formula & case & functional & remark & Eb (positive if bound) for (F_O-V_Hf)^{-3} formed from F_O^{+1} + V_Hf^{-4} [eV] \\
\hline
baddeleyite-type HfO2 & Hf vacancy paired with F replacing O & r²SCAN & v_Hf(-4) may not be converged & 1.83 \\